DFT results

compound & space group & method & bulk modulus B$_0$ [GPa] \\
\hline
CsK3Ag2Sb2 & Pm & PBEsol & 18 \\
Hf$_4$PtPd & P4/mmm, no. 123 & PET-MAD-S 1.6 (machine-learned potential) & 128 \\
Mg$_2$Si$_2$GeO$_8$ & C2, no. 5 & PBEsol & 170 \\
LuRuIrGa$_2$ & I$\bar{4}$m2, no. 119 & PET-OMat-S (machine-learned potential) & 130 \\